{"formula": "TaNbWMo3", "sg": "P21/m", "xc": "r2SCAN", "theoretical bandgap [eV]": 0.00}
{"formula": "Cs4CuGe2O7", "sg": "P-1, no. 2", "xc": "HSE06", "theoretical bandgap [eV]": 3.86}
{"formula": "sodium lithium cadmium chloride Na3Li3CdCl8", "sg": "R-3m, no. 166", "xc": "HSE06", "theoretical bandgap [eV]": 5.63}
{"formula": "cesium potassium plutonium bromide Cs2KPuBr6", "sg": "Fm-3m, no. 225", "xc": "HSE06", "theoretical bandgap [eV]": 3.54}
{"formula": "Mn2Se3S", "sg": "Pm, no. 6", "xc": "HSE06", "theoretical bandgap [eV]": 0.00}
{"formula": "C5H6MnN8", "sg": "Fdd2, no. 43", "xc": "HSE06", "theoretical bandgap [eV]": 2.19}
{"formula": "intermetallic Y3Pt8Ag", "sg": "R3m, no. 160", "xc": "r2SCAN", "theoretical bandgap [eV]": 0.00}
{"formula": "sodium barium zirconium fluoride NaBaZrF7", "sg": "Pnma, no. 62", "xc": "HSE06", "theoretical bandgap [eV]": 8.56}
{"formula": "CsPO2N2H4", "sg": "P43212", "xc": "r2SCAN", "theoretical bandgap [eV]": 5.39}
{"formula": "titanium chloride TiCl3", "sg": "C2/m, no. 12", "xc": "HSE06", "theoretical bandgap [eV]": 2.63}
{"formula": "KScCl2F2", "sg": "P4/mmm", "xc": "r2SCAN", "theoretical bandgap [eV]": 4.82}
{"formula": "potassium calcium fluoride K4CaF6", "sg": "R-3c, no. 167", "xc": "HSE06", "theoretical bandgap [eV]": 8.39}
{"formula": "lanthanum copper gallium selenide La3CuGaSe7", "sg": "P63, no. 173", "xc": "HSE06", "theoretical bandgap [eV]": 0.00}
{"formula": "AgGeSiP3", "sg": "Cm, no. 8", "xc": "HSE06", "theoretical bandgap [eV]": 0.31}
{"formula": "C12H14AgF6N6Sb", "sg": "C2/c, no. 15", "xc": "HSE06", "theoretical bandgap [eV]": 3.12}
{"formula": "P4ON6", "sg": "Pnnm, no. 58", "xc": "HSE06", "theoretical bandgap [eV]": 6.02}